Q: What does PET-OMat-S (machine-learned potential) give for intermetallic Ni$_3$Cu$_5$ (P4mm, #99)?
A: The shear modulus (Hill average) is 65.76 GPa, the Young's modulus (Hill average) is 174.2 GPa, the elastic constant C11 is 214.2 GPa, the elastic constant C12 is 139.4 GPa, the elastic constant C13 is 142.2 GPa and the elastic constant C33 is 210.6 GPa.

Q: What does PET-OMat-S (machine-learned potential) give for InPS$_3$Se (P1, #1)?
A: The shear modulus (Hill average) is 8.57 GPa, the Young's modulus (Hill average) is 21.38 GPa, the Poisson's ratio (Hill average) is 0.248, the longitudinal speed of sound in a polycrystal is 2.808 km/s, the transverse speed of sound in a polycrystal is 1.625 km/s and the elastic Debye temperature is 178.2 K.

Q: What does PET-OMat-S (machine-learned potential) give for the sodium barium cobalt hydride NaBaCoH$_6$ (F-43m, #216)?
A: The shear modulus (Hill average) is 13.47 GPa, the Young's modulus (Hill average) is 35.65 GPa, the elastic constant C11 is 58.87 GPa, the elastic constant C12 is 20.88 GPa, the elastic constant C44 is 10.68 GPa and the Poisson's ratio (Hill average) is 0.323.

Task: estimate the MACE-MPA-0 (machine-learned potential) result for intermetallic V$_2$Fe$_3$Co (P6$_3$/mmc, #194).
Answer: shear modulus (Hill average) 62.31 GPa, Young's modulus (Hill average) 162.3 GPa, elastic constant C11 229.6 GPa, elastic constant C12 79.21 GPa, elastic constant C13 90.66 GPa and elastic constant C33 255.1 GPa

Q: What does GFN1-xTB (tight binding) give for Ga4AlP3As2 (Imm2)?
A: The shear modulus (Hill average) is 35.51 GPa, the Young's modulus (Hill average) is 90.01 GPa, the Poisson's ratio (Hill average) is 0.268, the Vickers hardness (empirical estimate) is 5.361 GPa, the longitudinal speed of sound in a polycrystal is 5.283 km/s and the transverse speed of sound in a polycrystal is 2.976 km/s.

Task: estimate the MACE-MPA-0 (machine-learned potential) result for ordered Cs$_{0.5}$Rb$_{1.5}$MnSb$_2$ (Amm2, #38).
Answer: shear modulus (Hill average) 9.46 GPa, Young's modulus (Hill average) 23.83 GPa, Poisson's ratio (Hill average) 0.260, longitudinal speed of sound in a polycrystal 2.596 km/s, transverse speed of sound in a polycrystal 1.478 km/s and elastic Debye temperature 145.7 K

Q: What does MACE-MPA-0 (machine-learned potential) give for intermetallic MnIr$_5$Al$_4$ (P4/mmm, #123)?
A: The shear modulus (Hill average) is 110.2 GPa, the Young's modulus (Hill average) is 289.5 GPa, the elastic constant C11 is 376.1 GPa, the elastic constant C12 is 188.4 GPa, the elastic constant C13 is 211.8 GPa and the elastic constant C33 is 345.4 GPa.

Task: estimate the r2SCAN meta-GGA result for BaMgAg$_2$Nb$_2$O$_8$ (P-3, #147).
Answer: shear modulus (Hill average) 32.76 GPa, Young's modulus (Hill average) 87.59 GPa, elastic constant C11 147.5 GPa, elastic constant C12 88.08 GPa and elastic constant C13 51.91 GPa